First-principles data

NpCs2Se4 [#139] was studied in r²SCAN+rVV10, where its m(Np) equals 2.20 μ_B.